According to r2SCAN, Ag3Mn3Se8V (No. 166) has a closest V–Se contact distance of 2.56 Å, a closest Mn–Se contact distance of 2.59 Å and a closest Ag–Se contact distance of 2.81 Å.
According to r2SCAN, ScGaS3 (Pnma) has a closest Ga–S contact distance of 2.27 Å and a closest Sc–S contact distance of 2.52 Å.
At the r2SCAN level, ordered LiBr0.75Cl0.25 (No. 31) shows a closest Li–Cl contact distance of 2.37 Å and a closest Li–Br contact distance of 2.52 Å.
According to r2SCAN, Ni2RhZn3 (No. 65) has a closest Ni–Zn contact distance of 2.46 Å and a closest Rh–Zn contact distance of 2.52 Å.
At the r2SCAN level, EuGe2Ni (No. 63) shows a closest Ni–Ge contact distance of 2.33 Å and a closest Eu–Ge contact distance of 3.17 Å.
According to r2SCAN, Cu3La2Ni (No. 25) has a closest Ni–Cu contact distance of 2.43 Å, a nearest-neighbour Cu–Cu distance of 2.45 Å, a closest La–Ni contact distance of 3.04 Å and a closest La–Cu contact distance of 3.06 Å.
At the r2SCAN level, BaNpO6Pr (No. 163) shows a closest Np–O contact distance of 2.02 Å, a closest Pr–O contact distance of 2.39 Å and a closest Ba–O contact distance of 2.73 Å.
According to r2SCAN+U, F6MgNiZn (No. 163) has a closest Mg–F contact distance of 1.98 Å, a closest Ni–F contact distance of 2.03 Å and a closest Zn–F contact distance of 2.03 Å.
At the r2SCAN level, Ga2Rh2Zn3 (No. 12) shows a nearest-neighbour Zn–Zn distance of 2.59 Å, a closest Rh–Ga contact distance of 2.60 Å and a closest Rh–Zn contact distance of 2.62 Å.
At the r2SCAN level, P3SSc8Te4 (No. 166) shows a closest Sc–P contact distance of 2.61 Å, a closest Sc–S contact distance of 2.65 Å and a closest Sc–Te contact distance of 2.96 Å.
At the r2SCAN level, LaSnYb (No. 139) shows a closest Yb–Sn contact distance of 3.31 Å and a closest La–Sn contact distance of 3.33 Å.
According to r2SCAN, Fe13Si3 (No. 38) has a closest Fe–Si contact distance of 2.40 Å and a nearest-neighbour Fe–Fe distance of 2.43 Å.